Computed values

tetragonal strontium titanate, molybdenum-on-titanium substitution, spin magnetic moments of 2 and 3 μB in charge states 0 and -1, respectively
functional: r2SCAN
remark: depends on the cell's size; may include a distortion of the host itself; such energies were too low in their lab check
vertical electron photoionization energy of the defect in charge state -1: 0.67 eV
vertical emission energy for radiative hole capture at charge state -1: 1.64 eV

bare In0.5Ga0.5As(110), etch step Cl2(g) → Cl (on 1 As) + Cl (on 1 Ga) (Cl2 breaking its Cl-Cl bond), 1.46 nm² cell
functional: r²SCAN+rVV10
remark: the alloy is an ordered stand-in
zero-point correction to the activation barrier (from the start of the path): 0.00 eV
zero-point vibrational energy (ZPVE) contribution to the transition state energy relative to isolated reactants: 0.01 eV
ZPE correction to the reaction energy (separated reactants → product): 0.02 eV

first intermediate in the aqueous cleavage of the Si-O bond of Si(OSiH3)3-OH (a cluster model of SiO2) by water (helped by ethylenediamine), 3 further explicit waters, etchant at 1 mol/L, associative path; at this point: adduct
functional: B3LYP-D4/C-PCM
r(Si–O_leaving): 1.660 Å

β-gallium oxide, defect pair of interstitial hydrogen and a lithium-on-gallium substitution, gallium site having 4 oxygen neighbours, mean distance 1.84 Å, excess of spin-up over spin-down worth 1 μB at charge 0 and 0 μB at charge -1
functional: HSE06
remark: such energies were too low in their lab check
vertical photoluminescence energy for electron capture at charge 0: 1.50 eV
vertical electron photoionization energy of the defect in charge state -1: 3.91 eV